DFT results

compound & system & method & distance from Cr to its nearest bonded neighbor at the lowest-energy domain-wall site [Å] & Bader charge of Cr at its most stable site at the domain wall [e] & magnetic moment of Cr (at its best place at the wall) [μB] & shortest bond distance around Cr in the more stable domain [Å] & net Bader charge of Cr in the lower-energy domain [e] & magnetic moment of Cr (in its preferred domain) [μB] \\
\hline
chromium substituting for gallium at the 180-degree domain wall on (21-30) in wurtzite GaN & an IDB* with a kink every 2½ cells, whose step moves those kinks, charge 0, one defect per 87 Å² of wall & r²SCAN+rVV10 & 1.94 & 1.59 & 2.64 & 1.95 & 1.60 & 2.63 \\